DFT results

Calculations on Zn₃Al₂Te₆ in #5 with DFT-r2SCAN yield an average volume per atom of 30.1 Å^3/atom.

With DFT-PBEsol, we obtain for Sc₄Bi₃Se in #65 an average volume per atom of 24.6 Å^3/atom.

With DFT-r2SCAN, we obtain for Nb₃W₅ in #229 an average volume per atom of 16.5 Å^3/atom.

Calculations on AgCd₃ in #187 with DFT-r2SCAN yield an average volume per atom of 20.1 Å^3/atom.